Simulation summary

We ran GGA-PBEsol on tetragonal MgFeRh4Al2 (P4/mmm) and found that its polycrystalline transverse sound velocity is 3.528 km/s and its ΘD (elastic) is 492.6 K.